DFT results

Formula; Case; Method; Remark; Smallest bonded F–Hf distance [Å]; Length of the longest fluorine–hafnium bond [Å]; Substrate–adsorbate bond distance d(F–Ti) [Å]
F-terminated amorphous HfO2 (6.7 F nm⁻²); "surface F atom (bonded to 2 Hf, and to Ti of the adsorbate; 1.7 Å below the adsorbate-free surface's top heavy atom) beside intact adsorbed TiCl4, at a coverage of 0.84/nm²"; r²SCAN+rVV10; "one small patch, and a learned potential made the glass; the surface is metastable, as it has a lower form; a bond of the surface opens"; 2.12; 2.40; 2.23